rhombohedral CuCo2O4 (copper cobalt oxide) (space group R3m) (uniaxial strain ε = +3% along [0001]) was studied in revPBE, where its total magnetic moment per atom equals 0.1 μB per atom.
Within PET-OMAD-S+D3(BJ) (machine-learned potential), Al4TeSeS2 (space group P3m1) (P3m1 order with 12% unlike pairs) is found to have an average volume per atom of 23 A^3/atom.
Within DFT (LDA), a sheet of HfSnSe4 (hafnium tin selenide) is found to have a density of states within about 0.2 eV of the Fermi energy of 0.218 states/eV per atom.
hexagonal VNbC2 (vanadium niobium carbide) (space group P-6m2) was studied in DFT-PBEsol, where its density of states within about 0.2 eV of the Fermi energy equals 0.589 states/eV per atom, its average electron speed at the Fermi level equals 4.334 10⁵ m/s, its direction-averaged Drude plasma frequency equals 5.405 eV, its ωp (basal plane) equals 4.671 eV, its ħω_p,c equals 6.635 eV and its direction-averaged ρλ equals 8.227 10⁻¹⁶ Ω m².
hexagonal In2GaAlO6 (indium gallium aluminum oxide) (space group P-6m2) (biaxially strained by +1% in the (0001) plane, cell otherwise fixed) was studied in PBE0@PBE, where its theoretical bandgap energy equals 3.7 eV.
Within DFT-PBEsol, tetragonal Re3Mn3In2C2 (rhenium manganese indium carbide) (space group P4mm) (remark: not the ground state) is found to have a total magnetic moment per atom of 0.6 μB per atom.
BaReH9 (space group P63/mmc) (on the lattice of SrReH9) was studied in HSE06@PBE, where its theoretical bandgap energy equals 4.7 eV.
Within DFT-PBE, tetragonal RbYTiO4 (rubidium yttrium titanium oxide) (space group I4mm) (at the lattice parameters of RbLaTiO4) is found to have a theoretical minimum direct band gap of 2.318 eV.
Within DFT-r2SCAN, orthorhombic PdNiSi2 (palladium nickel silicide) (space group Pmn2_1) (biaxial ε∥ = -3.6%, (010) plane) is found to have a density of states within about 0.2 eV of the Fermi energy of 0.267 states/eV per atom.
rock-salt ZnO (space group Fm-3m) (+3% biaxial strain in the (001) plane) was studied in PBE+D3(BJ), where its elastic strain energy equals 10.93 meV per atom and its mean in-plane normal stress in the tension-positive convention equals 5.472 GPa.
tetragonal LaB2 (lanthanum boride) (space group I4/mmm) (at the lattice parameters of LaC2) was studied in DFT-r2SCAN, where its density of states within about 0.2 eV of the Fermi energy equals 0.411 states/eV per atom and its average electron speed at the Fermi level equals 7.114 10⁵ m/s.
Na2TaNbO6 (space group R-3) was studied in GW (G₀W₀@PBEsol), where its theoretical minimum direct band gap equals 3.532 eV.
rhombohedral intermetallic La2Ag5Al (space group R-3m) was studied in DFT-PBE, where its theoretical bandgap energy equals 0.0 eV.
Within DFT-PBEsol, trigonal intermetallic Fe3Co2Ni (space group P-3m1) (biaxial ε∥ = +1.5%, (0001) plane) is found to have a total magnetic moment per atom of 2.0 μB per atom.
Within revTPSS, monoclinic intermetallic MnFePd3Pt3 (space group P2/m) is found to have a theoretical bandgap energy of 0.0 eV.
monoclinic Ge2SeTe (space group P2_1/m) was studied in r2SCAN+rVV10, where its cell parameter a equals 4.350 angstrom, its unit cell dimension b equals 4.038 angstrom, its c-axis lattice parameter equals 11.86 angstrom, its calculated density equals 5.693 g/cm^3, its average nearest-neighbor distance equals 2.625 angstrom and its cell angle beta (conventional cell) equals 99.75 degrees.
tetragonal Al2BiAs (aluminum bismuth arsenide) (space group P-4m2) was studied in DFT-PBE, where its frequency of the lowest Γ-point optical mode (negative values denote imaginary frequencies) equals 64.28 cm⁻¹.
BaPbH4 (space group P-6m2) was studied in DFT (LDA), where its average volume per atom equals 14 A^3/atom.
Within DFT-PBEsol, rhombohedral CuInC2O6 (space group R-3) (remark: doubtful) is found to have a me* of 0.82 m_0.
tetragonal PbSiGe2 (space group P-4m2) was studied in DFT-PBE, where its bulk modulus K equals 49 GPa.
Within DFT-PBE, a sheet of VPbPCl (at the lattice parameters of TaPbPCl) (remark: doubtful) is found to have a density of states within about 0.2 eV of the Fermi energy of 0.402 states/eV per atom.
NiAs-type CrAs was studied in DFT-r2SCAN, where its total magnetic moment per atom equals 1.4 μB per atom. Measurements on CrAs (zincblende, F-43m) find a saturation moment per atom of 1.5 μB (film, 300 K, epitaxial on GaAs(001), field in plane, SQUID magnetometry).
GeSi3C3Sn (space group C2) was studied in optB88-vdW, where its me* equals 0.25 m_0.
Within DFT-PBEsol, BaSnO3 (space group Pm-3m) (at 8 GPa) (remark: doubtful) is found to have a frequency of the lowest Γ-point optical mode (negative values denote imaginary frequencies) of 142.4 cm⁻¹.